Calculated properties

When a Mo_i center in monoclinic HfO2 (space group No. 14) (charge +1, spin 1/2, about C1 symmetry, nucleus: Hf with 7 O at 2.10 to 2.26 Å, 2.85 Å from the atom with the most spin) is calculated with PBEsol on HSE06 geometries (remark: hardly checked against measurements for such a metal; the isotropic part lacks core polarization), the isotropic hyperfine coupling constant of ¹⁷⁷Hf is -3.94 MHz and the ¹⁷⁷Hf anisotropic hyperfine parameter b (A∥ = a + 2b) is 0.27 MHz.